Calculated properties

r2SCAN run on trigonal ordered GaSe0.5S0.5 (P3m1) finished: calculated EP at the smallest direct gap = 0.66 eV
r2SCAN+U run on rhombohedral Sc3VO6 (R-3) finished: calculated EP at the smallest direct gap = 0.00 eV, calculated offset of the absorption edge above Eg = 0.21 eV, Δn at 589 nm = 0.006, n at 589 nm = 2.20
r2SCAN run on triclinic Bi4O7 (P-1) finished: calculated EP at the smallest direct gap = 0.07 eV
r2SCAN+rVV10 run on chalcopyrite AgGaTe2 finished: calculated EP at the smallest direct gap = 3.41 eV
r2SCAN+U run on Sr2V3O9 (Cc), gap: HSE06, wavelength: 270, thickness: 500 finished: calculated EP at the smallest direct gap = 0.00 eV
r2SCAN run on rhombohedral Na4CdP2 (R-3m) finished: calculated EP at the smallest direct gap = 0.00 eV
r2SCAN+U run on tetragonal NiGeTeO6 (P4_2nm), gap: HSE06, wavelength: 413, thickness: 200 finished: calculated EP at the smallest direct gap = 0.00 eV
r2SCAN+rVV10 run on orthorhombic Mg3SeS2 (Immm) finished: calculated EP at the smallest direct gap = 0.17 eV
r2SCAN+rVV10 run on rhombohedral BiCuP2Se6 (R-3), gap: HSE06, wavelength: 589, thickness: 500 finished: calculated EP at the smallest direct gap = 0.00 eV
r2SCAN run on Sb4Te3Se3 (Pmc21) finished: calculated EP at the smallest direct gap = 0.27 eV
r2SCAN+rVV10 run on CdSiP2 (I-42d) finished: calculated EP at the smallest direct gap = 0.00 eV
r2SCAN run on monoclinic As2Se2S (C2/m) finished: calculated EP at the smallest direct gap = 2.21 eV
r2SCAN run on ScSbTe3 (R3m) finished: calculated EP at the smallest direct gap = 2.67 eV
r2SCAN run on rhombohedral Sr2SbCl (R-3m) finished: calculated EP at the smallest direct gap = 1.49 eV
r2SCAN run on trigonal MoTeSe (P-3m1) finished: calculated EP at the smallest direct gap = 1.60 eV
r2SCAN+U run on orthorhombic YMoO3 (Pnma) finished: calculated EP at the smallest direct gap = 0.16 eV, calculated offset of the absorption edge above Eg = 0.29 eV, Δn at 589 nm = 0.096, n at 589 nm = 2.31
r2SCAN run on tetragonal KInSe2 (I-42d) finished: calculated EP at the smallest direct gap = 1.95 eV
r2SCAN run on orthorhombic BaY2Te4 (Pnma), gap: HSE06, wavelength: 750, thickness: 500 finished: calculated EP at the smallest direct gap = 0.00 eV
r2SCAN run on tetragonal CdBe4Te5 (I-4m2) finished: calculated EP at the smallest direct gap = 0.07 eV
r2SCAN+rVV10 run on monoclinic DySb3S6 (P2_1/m) (remark: 4f levels left out) finished: calculated EP at the smallest direct gap = 0.07 eV
r2SCAN+U run on orthorhombic ScVO3 (Ibca) finished: calculated EP at the smallest direct gap = 0.00 eV, calculated offset of the absorption edge above Eg = 0.26 eV, Δn at 589 nm = 0.010, n at 589 nm = 2.20
r2SCAN run on Ba3VO6 (Cmc21) finished: calculated EP at the smallest direct gap = 0.00 eV
r2SCAN run on antiperovskite Sr3SbN (Pm-3m), gap: G0W0, wavelength: 193, thickness: 500 finished: calculated EP at the smallest direct gap = 0.46 eV
r2SCAN run on orthorhombic ordered Sn0.5Ge0.5O2 (Cmmm) finished: calculated EP at the smallest direct gap = 0.00 eV